alpha-Bi2O2(SeO3) (#39) by DFT-r2SCAN => magnetization M 0.00 μB per atom